Computed values

- (11-20)-oriented Al3InP2Sb2 surface [R3m, No. 160], 8.4 Å thick: PBEsol+D3 ionization potential 5.03 eV
- (010)-oriented Al2Ga3P2Sb3 surface [Cm, No. 8], 4.1 Å thick: hybrid DFT (HSE06) ionization potential 5.61 eV